DFT results

At the hybrid DFT (HSE06) level, rhombohedral Mg2Se4TeZn3 (#160) (-3.6% uniaxial strain along [1-100]) shows a lattice constant a of 4.062 Å, a lattice constant c of 51.82 Å, a density of 4.518 g/cm³, a mean distance to the nearest neighbour of 2.507 Å, a shortest distance from Se to its first shell of neighbours of 2.463 Å and a longest distance from Se to its first shell of neighbours of 2.574 Å.
According to M05-2X, 2H-zinc monosulfide (-3% uniaxial strain along [1-100]) has a calculated smallest direct gap of 5.734 eV. In the lab, unstrained ZnS (2H, P63mc) shows a band gap of 3.91 eV (2 K, gap at Gamma).
At the DFT (r2SCAN) level, orthorhombic CdHg3STe3 (#38) (+0.8% biaxial strain in the (001) plane) shows a volume of 33.0 Å³ per atom.
According to DFT (r2SCAN), SrZrPd2 (P4/mmm) has a density of states within about 0.2 eV of the Fermi level of 0.624 states/eV per atom.
According to hybrid DFT (HSE06), orthorhombic Cu2S2Se2SiZn (#42) (-3% biaxial strain in the (001) plane, other dimensions held) has a mean distance to the nearest neighbour of 2.219 Å, a shortest distance from Zn to its first shell of neighbours of 2.339 Å and a longest distance from Zn to its first shell of neighbours of 2.412 Å.
At the DFT (LDA) level, monoclinic Au3Ba2O6Sr (#12) shows a volume of 20.7 Å³ per atom.
According to hybrid DFT (HSE06), tetragonal Al2Se5 (#87) (+0.5% biaxial strain in the (001) plane) has a calculated band gap of 2.37 eV.
According to DFT (PBEsol), Sc3GaO6 (Cmc21) (at 12 GPa) (remark: without LO-TO splitting) has a highest zone-center phonon of 736 cm⁻¹.
According to MACE-MPA-0 (machine-learned potential), MnAl (Pm-3m) (+1.6% biaxial strain in the (110) plane, other dimensions held) (remark: without LO-TO splitting) has a highest zone-center phonon of 262 cm⁻¹.
At the hybrid DFT (HSE06) level, cubic sodium hexafluoroniobate(V) (NaNbF6) (#225) shows a calculated smallest direct gap of 7.741 eV.
At the r2SCAN+rVV10 level, hexagonal Ir2NiTi3Zn3 (#189) shows a volume of 14.3 Å³ per atom.
According to hybrid DFT (HSE06), monoclinic CsH2N (#8) has a calculated band gap of 3.09 eV.
At the DFT (PBEsol) level, rhombohedral Ge2NiPtTi2 (#160) (-1% uniaxial strain along [0001]) (remark: doubtful) shows a static dielectric constant of 26.4.
At the hybrid DFT (HSE06) level, orthorhombic nickel monoboride (NiB) (#62) shows a lowest optical phonon at the zone centre (negative if imaginary) of 172.7 cm⁻¹.
According to Stillinger-Weber (force field), orthorhombic CdHg2Se6Zn3 (#25) has a volume of 25.3 Å³ per atom.
At the AM05 level, tetragonal InNb5 (#123) (+1.2% biaxial strain in the (001) plane) shows a volume of 18.2 Å³ per atom.